{"formula": "AlN(0001) surface with 75% of the surface Al sites terminated by OH and 25% by H₂O", "case": "band of the Al-O stretch of OH bonded to Al (mixed with the motion of the slab's own bonds; 8 modes per cell), A_cell = 1.0 nm²", "xc": "r2SCAN+rVV10", "remark": "the slab has an unscreened polarization field; noisy force constants", "harmonic frequency ω of the band's lowest-frequency mode [cm-1]": 692, "highest harmonic frequency in the band [cm-1]": 739}
{"formula": "surface reaction CHCHCHCHC_ads → CCHCHCHC_ads + H_ads on single-crystal Ir(211)", "xc": "harmonic transition-state theory on rev-vdW-DF2", "remark": "this method missed its lab check on barriers", "log10 of the forward rate coefficient in s⁻¹ at 200 °C": 10.7, "log10 of the forward rate coefficient in s⁻¹ at 300 °C": 11.3, "log10 of the forward rate coefficient in s⁻¹ at 400 °C": 11.7, "300 °C reverse rate constant per site at unit coverages, log10(k/s⁻¹)": 7.6}
{"formula": "neutral Cr atom interacting with a neutral Nb atom in vacuum", "case": "lowest-lying state found, classical elastic scattering, repulsive part of the interaction, vs. relative kinetic energy", "xc": "scalar-relativistic CCSD(T)", "remark": "not checked against measurements; less sure, as one determinant describes the pair poorly", "elastic momentum-transfer cross section Qm at 100 eV [Å²]": 3.52, "elastic momentum-transfer cross section Qm at 300 eV [Å²]": 2.33, "elastic momentum-transfer cross section Qm at 1000 eV [Å²]": 1.34, "elastic momentum-transfer cross section Qm at 3000 eV [Å²]": 0.684}
{"formula": "fourth transition state in the aqueous cleavage of the Ge-Ge bond of GeF3-GeH3 (a cluster model of germanium) by HF2⁻", "case": "3 further explicit waters, etchant at 1 mol/L, associative path; at this point: 2 H transfers", "xc": "B3LYP-D4/C-PCM", "Ge–Ge distance to the leaving group [Å]": 5.387, "magnitude of the imaginary wavenumber [cm-1]": 536}